DFT results

melt-quenched amorphous InGaZnO4 (quench rate 3 K/ps), In atom (bonded to 6 O; 3.70 Å from the defect) at interstitial H (charge +1; as a hydroxyl; nearest metals Ga at 2.3 Å, In at 2.5 Å, In at 2.8 Å, In at 3.1 Å and Zn at 3.2 Å) | HSE06 on r2SCAN geometries (remark: such values missed their lab check, which had only other elements; a learned potential made the glass) | ¹¹⁵In quadrupolar coupling constant C_Q: 120 MHz